Simulation summary

BEEF-vdW on rescaled rev-vdW-DF2 geometries run on subsurface interstitial O under the Ru/Si-terminated CsCl-type RuSi(110) surface, areal oxygen concentration 1.4 nm⁻², lowest-energy configuration with the atom in the first 2.15 Å below the surface (remark: the same calculation in rev-vdW-DF2 missed its lab check on pure metals) finished: E_abs(O) relative to gas-phase H₂O minus H₂ (negative = energetically favorable) = 3.25 eV, ΔE vs. O(ads) = 3.32 eV